{"formula": "AlMe2Cl adsorbed on bare monoclinic ZrO2(001)", "case": "non-dissociative adsorption, θ = 0.93 nm⁻²", "xc": "RPBE-D3//r²SCAN+rVV10", "remark": "not checked against measurements; the surface is metastable, as it has a lower form; at best metastable, as a reacted form is lower in r2SCAN+rVV10; a bond of the surface opens", "adsorption energy (against half a free [AlMe2Cl]2 molecule) [eV]": -1.94}
{"formula": "Mo(211) slab", "sg": "Im-3m", "case": "15.4 Å thick slab, relaxed (1×1) surface, cleaved between atomic layers 1.29 Å apart", "xc": "r²SCAN", "work function [eV]": 4.1, "expt.": "work function = 4.6 eV (bcc, single crystal, (211) face, clean surface, relative to the tip's average work function, probe-hole field emission microscopy)"}
{"formula": "a shorted capacitor of tetragonal (P4mm) BaTiO3 (001) between Cr(001) electrodes", "case": "17 cation planes thick, ending in TiO2, bcc Cr strained to fit the film, abrupt single-domain model", "xc": "r²SCAN+rVV10", "remark": "not checked against measurements; carriers spilled into the film in r2SCAN+rVV10, so barriers and fields reflect a pinned band edge, not the interface", "out-of-plane polarization in the film's middle as a share of the bulk's [%]": 72}
{"formula": "A7 P", "sg": "R-3m", "case": "r2SCAN structure", "xc": "HSE06 + Boltzmann transport with a constant mean free path", "remark": "not checked against measurements; without dispersion, so weakly bound layers or chains may lie too far apart", "transverse orbital magnetoresistance Δρ/ρ (averaged over three axes, with field times mean free path at 100 T nm) [%]": 4.6, "transverse orbital magnetoresistance Δρ/ρ (averaged over three axes, with field times mean free path at 1000 T nm) [%]": 140, "longitudinal orbital magnetoresistance Δρ/ρ (averaged over three axes, with field times mean free path at 100 T nm) [%]": 1.9, "longitudinal orbital magnetoresistance Δρ/ρ (averaged over three axes, with field times mean free path at 1000 T nm) [%]": 40}